Crystal; Case; Functional; Remark; ⁶⁷Zn quadrupolar coupling constant C_Q [MHz]
melt-quenched amorphous InGaZnO4 (quench rate 270 K/ps); "Zn atom (bonded to 4 O; 3.19 Å from the defect) (the lower in coupling of 2 such) at an O vacancy holding two H (charge +2; as one H on metal and a hydroxyl; the missing O was bonded to 3 Zn; nearest metals Zn at 1.8 Å, Zn at 2.2 Å, Zn at 2.5 Å, Zn at 3.2 Å and In at 3.7 Å)"; LAK on r2SCAN geometries; "such values missed their lab check; a learned potential made the glass"; 17.0
amorphous In-Ga-Zn oxide (In:Ga:Zn = 3:1:2); "Zn atom (bonded to 3 O; to 4 O without the defect; 1.93 Å from the defect) at an O vacancy (charge 0; the missing O was bonded to 1 In, 1 Ga and 2 Zn; nearest metals Ga at 1.7 Å, Zn at 1.8 Å, Zn at 1.9 Å, In at 2.6 Å and Ga at 3.3 Å)"; HSE06 on r2SCAN geometries; "such values missed their lab check; a learned potential made the glass"; -18.9
amorphous indium-zinc oxide (1:3 In:Zn); "Zn atom (bonded to 4 O; 2.92 Å from the defect) at an O vacancy (charge +2; the missing O was bonded to 3 In and 1 Zn; nearest metals In at 2.0 Å, In at 2.2 Å, In at 2.6 Å, Zn at 2.8 Å and Zn at 2.9 Å)"; LAK on r2SCAN geometries; "such values missed their lab check; a learned potential made the glass; includes a lasting rearrangement of the glass; the sign means little, as η is near 1"; 17.2
amorphous In-Ga-Zn oxide (In:Ga:Zn = 1:1:2); "Zn atom (bonded to 4 O; 3.47 Å from the defect) at an O vacancy holding one H (charge +1; as H on metal; the missing O was bonded to 1 In and 3 Zn; nearest metals Zn at 1.8 Å, In at 2.1 Å, Zn at 2.3 Å, Zn at 2.5 Å and Zn at 3.6 Å)"; LAK on r2SCAN geometries; "such values missed their lab check; a learned potential made the glass"; -21.0
amorphous 3:1:1 indium-gallium-zinc oxide; "Zn atom (bonded to 5 O; 3.51 Å from the defect) at interstitial H (charge -1; as H on metal; nearest metals In at 1.8 Å, Zn at 1.9 Å, Ga at 2.7 Å, In at 2.9 Å and In at 3.3 Å)"; LAK on r2SCAN geometries; "such values missed their lab check; a learned potential made the glass; usually not the lowest form at this charge"; 20.0
amorphous 1:1:4 indium-gallium-zinc oxide; "Zn atom (bonded to 4 O; to 3 O without the defect; 3.13 Å from the defect) at an O vacancy holding two H (charge +2; as one H on metal and a hydroxyl; the missing O was bonded to 1 In and 3 Zn; nearest metals Zn at 1.9 Å, Zn at 2.0 Å, Zn at 2.4 Å, In at 2.6 Å and Ga at 3.1 Å)"; LAK on r2SCAN geometries; "such values missed their lab check; a learned potential made the glass"; 31.7
amorphous Ga-Zn oxide (Ga:Zn = 1:1); Zn atom (bonded to 4 O at 1.84 to 2.18 Å), defect-free, quenched sample 1; LAK on r2SCAN geometries; "such values missed their lab check; a learned potential made the glass"; 30.8